Computed values

formula, symmetry, case, functional, remark, axial ⁹¹Zr hyperfine coupling b (A∥ = a + 2b) [MHz]
HZO, Pc, "aluminum at the zirconium position neighboring nitrogen at the oxygen position, polar orthorhombic phase, Hf and Zr in alternate (001) planes, charge +1, spin 1/2, on the O site with 1 Hf and 2 Zr at a mean 2.11 Å, about C1 symmetry, nucleus: Zr with 7 O at 2.09 to 2.31 Å, 3.13 Å from the atom with the most spin", PBEsol on HSE06 geometries, the isotropic part lacks core polarization, -3.02